Sc7Ga(AsO4)8 (P-4m2)
functional: r2SCAN
D<sub>calc</sub>: 4.54 g/cm^3
signed distance to the hull of all other phases (positive above): 30 meV/atom
cohesive energy per atom: 5.36 eV/atom

WCoB<sub>3</sub> (1 5 0) (Cmcm, no. 63), no spin
functional: r2SCAN
workfunction: 4.8 eV